Simulation summary

Rh2O3(II)-type Fe₂O₃ (Pbcn, No. 60), Ni_{Fe} defect, 1 out of 16
functional: DFT (r2SCAN)
remark: doubtful: the moment doesn't fit the electron count, so bands are partly filled on this k-mesh
total spin moment ms of the cell: 56.16 μ_B
maximum local spin moment: 3.991 μ_B

CuTa₂O₆ (Immm, No. 71), Li_{Cu} defect (site 2 of 2), 1 out of 4
functional: DFT (r2SCAN)
total spin moment ms of the cell: 2 μ_B
maximum local spin moment: 0.676 μ_B